- BaZrPo3 in Pnma: HSE06 hybrid DFT computed least direct gap 0.31 eV
- Cd2AsI in P3m1: HSE06 hybrid DFT computed least direct gap 0.53 eV, computed band gap with spin-orbit coupling 0.42 eV
- trigonal Mo2 S2 Se4 Si1 in P-3m1: HSE06+D3 computed least direct gap 1.74 eV, density 6.08 g/cm³, energy above competing phases 15 meV/atom
- cristobalite-type BPO4: HSE06 hybrid DFT computed least direct gap 9.91 eV
- KMg3GeAs in P4/nmm: HSE06 hybrid DFT computed least direct gap 1.18 eV
- orthorhombic Ba1 Cu2 O6 Sr3 in Pmm2: HSE06 hybrid DFT computed least direct gap 3.27 eV
- pyrite-type MnTe2: HSE06 hybrid DFT computed least direct gap 0.67 eV
- cubic H6 K2 Ru1 Sn1 in Fm-3m: HSE06 hybrid DFT computed least direct gap 1.20 eV
- triclinic K3 O14 V5 in P-1: HSE06 hybrid DFT computed least direct gap 3.66 eV
- tetragonal Ag2 B1 In1 O4 in I-4: HSE06 hybrid DFT computed least direct gap 1.76 eV
- orthorhombic At1 Br1 in Cmc21: HSE06 hybrid DFT computed least direct gap 1.58 eV
- orthorhombic Cd1 O2 Sr1 in Pnma: HSE06 hybrid DFT computed least direct gap 2.10 eV